DFT results

* KNp(SO$_4$)$_2$ (P-1, No. 2): r2SCAN energy offset ΔE to the next same-spin valence band 0.00 eV, energy distance to the opposite-spin VBM 2.80 eV
* CuCo$_2$(PO$_4$)$_2$ (P-1, No. 2): r2SCAN+U energy offset ΔE to the next same-spin valence band 0.26 eV